Simulation summary

- TlInCl2 (P4mm), ion: Cl, by: vacancy, directions: 3: r2SCAN+rVV10 (on a learned potential's structures, which DFT didn't relax again where its forces were small, with any size correction from that potential's own relaxations) migration barrier for Cl by vacancies in all three directions 0.31 eV